adsorbate-free wurtzite-type ZnO(10-10), N atom (in C9H17N2Zr; bonded to 2 C and Zr, and to Zn of the surface; one of 2 alike) of the adsorbed product of the step ZrCp(NMe2)3 → Zr(C5H5)(NMe2)2* + NMe2*, coverage 0.75 per nm²; r²SCAN ΔSCF on r²SCAN+rVV10 geometries (remark: not checked against measurements; the product may have lower forms); N 1s CLS relative to gas-phase ZrCp(NMe2)3 reference (N bonded to 2 C and Zr, mean over 3 atoms): 0.84 eV; initial-state part of the N 1s shift (relative to N bonded to 2 C and Zr in gaseous ZrCp(NMe2)3, a mean over 3 such atoms): 1.92 eV; final-state (screening) part of the N 1s shift (relative to N bonded to 2 C and Zr in gaseous ZrCp(NMe2)3, a mean over 3 such atoms): -1.08 eV
h-boron nitride, Al–vacancy complex (Al_B–V_N), at the measured lattice, charge +1, atom: N with 2 B at 1.40 to 1.43 Å and 1 Al at 1.77 Å, 1.8 Å from the defect; HSE06 ΔSCF on r²SCAN geometries (remark: such values missed their lab check); N 1s core-level shift relative to the perfect crystal: -0.36 eV
OH-terminated m-HfO2(-111) (terminal OH: 2.3 nm⁻², bridging OH: 2.3 nm⁻²), N atom (bonded to 2 C and Mo, and to Hf of the surface; one of 2 alike) of intact adsorbed Mo(NtBu)2(NMe2)2, coverage 0.57 per nm²; HSE06 ΔSCF on r²SCAN+rVV10 geometries (remark: not checked against measurements); ΔBE(N 1s) relative to N bonded to 2 C and Mo in vapor-phase Mo(NtBu)2(NMe2)2: -0.25 eV
hydroxylated monoclinic ZrO2(-111), with 4.5 bridging OH per nm², N atom (bonded to 2 C, and to Zr of the surface) of intact adsorbed imidazole, coverage 0.75 per nm²; HSE06 ΔSCF on r²SCAN+rVV10 geometries (remark: not checked against measurements); core-level N 1s binding-energy shift (relative to N bonded to 2 C in gaseous imidazole): 0.05 eV
dried amorphous SiO2, with strained, exposed Si and 1.4 free OH per nm², N atom (bonded to 2 C and Sn; one of 2 alike) of intact adsorbed Sn(NMe2)4, coverage 0.69 per nm²; r²SCAN ΔSCF on r²SCAN+rVV10 geometries (remark: not checked against measurements; one small patch, and a learned potential made the glass; the surface is metastable, as it has a lower form); ΔBE(N 1s) relative to N bound to 2 C and Sn in TDMASn vapor: 0.95 eV; initial-state contribution to ΔE_B(N 1s), referenced to the N site with one Sn and 2 C neighbors in Sn[N(CH3)2]4(g): 1.51 eV; relaxation contribution to the N 1s BE shift relative to N bonded to 2 C and Sn in the free Sn(NMe2)4 molecule: -0.56 eV
clean p(2×2)-reconstructed Si0.5Ge0.5(100) surface with asymmetric dimers, N atom (in C2H6N; bonded to 2 C, and to Si of the surface) of reacted HfCp(NMe2)3 (split into C9H17HfN2 (on Ge) and C2H6N (on Si)), coverage 0.82 per nm²; r²SCAN ΔSCF on r²SCAN+rVV10 geometries (remark: not checked against measurements; one random arrangement of the alloy; other products may be lower); N 1s core-level shift (CLS) vs. N bonded to 2 C and Hf in gas-phase CpHf(NMe2)3, averaged over 3 such atoms: 0.18 eV; initial-state component of the N 1s core-level shift (CLS) with respect to N bonded to 2 C and Hf in the free HfCp(NMe2)3 molecule, averaged over the 3 such atoms: 1.64 eV; relaxation contribution to the N 1s BE shift relative to N bonded to 2 C and Hf in the free HfCp(NMe2)3 molecule, a mean over 3 such atoms: -1.46 eV
β-Si3N4(0001) with 6.0 OH and 6.0 NH per nm², N atom (in C10H31N5Ta, which has no bond to the surface; bonded to 2 C and Ta; one of 4 alike) of reacted Ta(NMe2)5 (turned into C10H31N5Ta (with H from the slab, with no bond to the surface)), coverage 0.67 per nm²; HSE06 ΔSCF on r²SCAN+rVV10 geometries (remark: not checked against measurements; the surface is metastable, as it has a lower form; other products may be lower); N 1s core-level shift vs. N bonded to 2 C and Ta in gas-phase Ta(NMe2)5, averaged over 5 such atoms: 1.64 eV
pristine Ir(111), N atom (bonded to C and W) of intact adsorbed W(NtBu)2(NMe2)2, coverage 0.63 per nm²; RPBE ΔSCF on r²SCAN+rVV10 geometries (remark: not checked against measurements; a charge-transfer final state, so the main line may lie higher); core-level N 1s binding-energy shift (relative to N bonded to C and W in gaseous W(NtBu)2(NMe2)2, after adding the adsorbate-free surface's work function): 0.05 eV
F-covered Si(100)-p(2×1) with all dimers doubly occupied (one F per dimer Si), N atom (in H8NSi3; bonded to 3 Si) of reacted trisilylamine (split into FH8NSi3 (with F from the slab, with no bond to the surface) and H (on Si)), coverage 0.85 per nm²; HSE06 ΔSCF on r²SCAN+rVV10 geometries (remark: not checked against measurements; other products may be lower); N 1s binding energy shift relative to N bonded to 3 Si in gas-phase SiH3(NSi2H6): -0.14 eV
Si3N4/GaN (polar faces), N atom (bonded to 4 Ga at 1.93 to 1.98 Å; 3.1 Å from the defect's centre; 6.0 Å into the GaN from the interface at the N face (000-1) of GaN) at an N vacancy (charge +1; 6.0 Å into the GaN from the interface at the N face (000-1) of GaN) in a stack; r²SCAN ΔSCF on HSE06 geometries (remark: atoms' shifts narrowly missed their lab check; one small model of the interface); XPS binding-energy shift of N 1s from the same atom's defect-free value: 0.40 eV
wurtzite gallium nitride, Al–Zn complex (Al_Ga–Zn_Ga), charge -1, atom: N with 1 Al at 1.85 Å, 2 Ga at 1.91 to 1.92 Å and 1 Zn at 2.03 Å, 1.9 Å from the defect; HSE06 ΔSCF on r²SCAN geometries (remark: such values missed their lab check); N 1s core-level shift relative to the perfect crystal: -1.02 eV
SiO2 on Si3N4, N atom (bonded to 3 Si at 1.66 to 1.93 Å; 3.6 Å from the defect's centre; 4.0 Å into the amorphous Si3N4 from the other interface) at a Si dangling bond (backed by three N) with Sb in place of the Si (charge -2; 6.5 Å into the amorphous Si3N4 from the interface) in a stack; PBEsol ΔSCF on HSE06 geometries (remark: atoms' shifts narrowly missed their lab check; one small model of the interface; the defect has rebonded away from its first site); N 1s chemical shift from the average binding energy in the bulk-like region of the amorphous Si3N4 in the absence of the defect: -2.25 eV; initial-state contribution to the N 1s core-level shift relative to the mean line position inside defect-free amorphous Si3N4: -2.13 eV; core-hole screening part of the nitrogen 1s XPS peak shift from the mean position inside the defect-free amorphous Si3N4 layer: -0.12 eV
wurtzite AlN (P63mc), Ge on Al's site next to Si on Al's site, charge -2, atom: N with 1 Si at 1.65 Å and 2 Al at 1.82 to 1.83 Å, 1.7 Å from the defect; r²SCAN ΔSCF (remark: such values missed their lab check); N 1s core-level shift relative to the perfect crystal: -1.95 eV; initial-state term of ΔE_B(N 1s) (defective minus perfect crystal): -1.84 eV; final-state term of the N 1s CLS (referenced to the defect-free bulk): -0.11 eV
SiO2/GaN (polar faces), N atom (bonded to 4 Ga at 1.86 to 1.95 Å; 1.9 Å from the defect's centre; 1.6 Å into the GaN from the interface at the Ga face (0001) of GaN) at a Ga dangling bond (backed by three N) (charge +1; 1.1 Å into the GaN from the interface at the Ga face (0001) of GaN) in a stack; HSE06 ΔSCF (remark: atoms' shifts narrowly missed their lab check; one small model of the interface); XPS binding-energy shift of N 1s from the same atom's defect-free value: 1.05 eV
OH-terminated amorphous InGaZnO4 (6.9 OH nm⁻²), N atom (bonded to 2 C and Ga; accepting an H bond from O) of intact adsorbed Ga(NMe2)3, coverage 0.86 per nm²; HSE06 ΔSCF on r²SCAN+rVV10 geometries (remark: not checked against measurements; one small patch, and a learned potential made the glass; the surface is metastable, as it has a lower form; a bond of the surface opens); core-level N 1s binding-energy shift (relative to N bonded to 2 C and Ga in gaseous Ga(NMe2)3): -0.15 eV
pristine Ru(0001), N atom (bonded to 2 H and C, and to Ru of the surface) of intact adsorbed (3-aminopropyl)triethoxysilane, coverage 0.63 per nm²; RPBE ΔSCF on r²SCAN+rVV10 geometries (remark: not checked against measurements); core-level N 1s binding-energy shift (relative to N bonded to 2 H and C in gaseous APTES, after adding the adsorbate-free surface's work function): 0.11 eV
pristine Cu(111), N atom (bonded to 2 C and Sb, and to Cu of the surface; one of 2 alike) of intact adsorbed Sb(NMe2)3, coverage 1.14 per nm²; r²SCAN ΔSCF on r²SCAN+rVV10 geometries (remark: not checked against measurements); core-level N 1s binding-energy shift (relative to N bonded to 2 C and Sb in gaseous Sb(NMe2)3, after adding the adsorbate-free surface's work function): -1.03 eV; initial-state part of the N 1s shift (relative to N bonded to 2 C and Sb in gaseous Sb(NMe2)3, after adding the adsorbate-free surface's work function): 1.53 eV; final-state (screening) part of the N 1s shift (relative to N bonded to 2 C and Sb in gaseous Sb(NMe2)3, after adding the adsorbate-free surface's work function): -2.56 eV
bare 4H-polytype SiC(11-20), N atom (bonded to 2 C, and to Si of the surface) of intact adsorbed pyridine, coverage 0.93 per nm²; r²SCAN ΔSCF on r²SCAN+rVV10 geometries (remark: not checked against measurements); N 1s XPS binding-energy shift relative to N bonded to 2 C in gas-phase py: -1.66 eV; initial-state part of the N 1s shift (relative to N bonded to 2 C in gaseous pyridine): 0.42 eV; final-state (screening) part of the N 1s shift (relative to N bonded to 2 C in gaseous pyridine): -2.08 eV
pristine Mo(110), N atom (bonded to 2 C and Al, and to Mo of the surface; one of 3 alike) of intact adsorbed Al(NMe2)3, coverage 0.89 per nm²; RPBE ΔSCF on r²SCAN+rVV10 geometries (remark: not checked against measurements); core-level N 1s binding-energy shift (relative to N bonded to 2 C and Al in gaseous Al(NMe2)3, after adding the adsorbate-free surface's work function): -0.10 eV
clean MgO(100), N atom (bonded to 2 C and W, and to Mg of the surface; one of 2 alike) of intact adsorbed W(NtBu)2(NMe2)2, coverage 0.57 per nm²; PBEsol ΔSCF on r²SCAN+rVV10 geometries (remark: not checked against measurements); N 1s XPS binding-energy shift relative to the N with 2 C neighbours and one W neighbour in gas-phase W(NtBu)2(NMe2)2: -0.93 eV